DFT results

Crystal  Symmetry  System  Functional  Atomic volume [Å^3/atom]
trigonal Hf₂SSe₅Zr  #156  -0.8% biaxial strain in the (0001) plane  LDA  23